{"formula": "TaWPtS6", "sg": "Cm", "xc": "r2SCAN+D3(BJ)", "remark": "doubtful: the average over energy may be far from the value at the Fermi level itself, and can even change the other way", "density of states within about 0.2 eV of the Fermi level [states/eV per atom]": 0.381}
{"formula": "TiIr4Ge3", "sg": "I4/mmm", "xc": "HISS", "density of states within about 0.2 eV of the Fermi level [states/eV per atom]": 0.474}
{"formula": "AgAl4", "sg": "R-3m", "case": "-3.6% uniaxial strain along [1-100], other dimensions held", "xc": "r2SCAN+SOC", "density of states within about 0.2 eV of the Fermi level [states/eV per atom]": 0.279}
{"formula": "WV2S4Se2", "sg": "P3m1", "xc": "rev-vdW-DF2", "density of states within about 0.2 eV of the Fermi level [states/eV per atom]": 0.468, "spin polarisation near the Fermi level [%]": -41.30, "largest spin moment on one atom [μB]": 0.726}